Calculated properties

* C2WY (Pnma, no. 62), S_C center (next to 2 W), 1/16 substitution: r2SCAN meta-GGA density of states within about 0.4 eV of the Fermi level 0.299 states/eV per atom
* ordered Mg0.8Zn0.2Rh (P4/mmm, no. 123): DFT-LDA density of states within about 0.4 eV of the Fermi level 0.831 states/eV per atom